Q: What does r2SCAN+U give for SrCoF<sub>6</sub> in R-3, No. 148?
A: The nearest neighbours (Co–F) is 1.78 Å and the nearest neighbours (Sr–F) is 2.47 Å.

Q: What does r2SCAN shifted to the HSE06 gap give for Cd4BeS5 in I-4?
A: The refractive index at long wavelengths is 2.30, the electronic permittivity is 5.28, the refractive index at 589 nm is 2.43, the birefringence at long wavelengths is 0.008, the birefringence at 589 nm is 0.009 and the onset of direct absorption at 1 per μm is 2.62 eV.

Task: estimate the DFT (r2SCAN) result for Bi<sub>2</sub>MnGeS<sub>6</sub> in R3, No. 146.
Answer: electron mass (in the ab plane) 1.8 m_e and electron mass (along c) 1.2 m_e

Q: What does DFT (r2SCAN) give for PbCeTeO<sub>6</sub> in P-31c, No. 163?
A: The distance to the next valence band is 0.81 eV.

Q: What does r2SCAN+rVV10 give for Rb2Mg2S3 in C2/m?
A: The gap slope with pressure is 94.9 meV/GPa, the calculated gap slope with log volume is -2.98 eV, the calculated least direct gap slope with log volume is -3.08 eV and the hydrostatic bulk modulus is 31.4 GPa.

Q: What does DFT (r2SCAN) give for LiCdNp<sub>2</sub>O<sub>8</sub> in C2/m, No. 12?
A: The states at Fermi level with spin-orbit coupling is 0.62 per eV per atom.

Task: estimate the DFT (r2SCAN) result for RhCu<sub>6</sub> in R-3m, No. 166.
Answer: interband ε2 (3 eV) 9.2 and interband ε2 (5 eV) 4.7

Q: What does DFT (r2SCAN) give for CsRh(HF2)F4 in P-1?
A: The field gradient Vzz (H) is 0.84 ×10²¹ V/m², the field gradient's asymmetry (H) is 0.32, the quadrupole coupling size (H) is 0.058 MHz and the highest NQR line (H) is 0.048 MHz.

Q: What does r2SCAN+rVV10 give for the 119Sn Mössbauer parameters of AuSn<sub>2</sub>Sb in R3m, No. 160?
A: The mean isomer shift against CaSnO3 or SnO2 is 2.53 mm/s.

Q: What does hybrid DFT (HSE06) give for Cs<sub>2</sub>CaCuCl<sub>6</sub> in I4/mmm, No. 139?
A: The sizes of the largest moments within atomic spheres (Cu) is 0.72 μB.

Task: estimate the r2SCAN+U result for MnGa2AsO8 in Cmmm.
Answer: site moments (Mn) 2.53 μB

Q: What does DFT (r2SCAN) give for Hf<sub>2</sub>Ir<sub>5</sub>Si<sub>3</sub> in Cmc2<sub>1</sub>, No. 36?
A: The plasma frequency is 2.11 eV, the rms Fermi velocity is 2.89 ×10⁵ m/s, the resistivity times mean free path is 33.9 ×10⁻¹⁶ Ω m², the lowest plasma frequency is 1.32 eV, the highest plasma frequency is 2.49 eV and the resistivity times mean free path along best axis is 23.6 ×10⁻¹⁶ Ω m².